Calculated properties

When the etch step (*Si)SiBr3 → *SiBr + SiBr2(g) (SiBr2 leaving) on Si(111) covered by 1 ML H (one per top Si atom) (1.15 nm² supercell) is calculated with transition-state theory on r2SCAN+rVV10 (remark: this method missed its lab check on barriers), the log10 of the rate constant of crossing the barrier in s⁻¹ (25 °C) is -15.7, the log10 of the rate constant of crossing the barrier in s⁻¹ (250 °C) is -3.4 and the log10 of the rate constant of crossing the barrier in s⁻¹ (600 °C) is 3.2.